DFT results

With r2SCAN meta-GGA, we obtain for a hydrogen interstitial in 4H-SiC (4H, q = -1, point group C3v) a ⟨d(H–Si)⟩ (defect H, 4 neighbors, 96-site cell, 1 k-point) of 1.809 Å and a net spin magnetic moment of 0 μB.